Calculated properties

* HgNaCsTe₂ (I4̄m2, tetragonal): HSE06 hybrid DFT electron band mass 0.15 m0
* Al₄InAs₃Sb₂ (Imm2, orthorhombic): DFT (PBEsol) electron band mass 0.09 m0
* Ga₄InP₃As₂ (Imm2, orthorhombic): r2SCAN meta-GGA electron band mass 0.09 m0
* Cd3Zn2S2Te3 (Imm2): DFT-LDA electron band mass 0.06 m0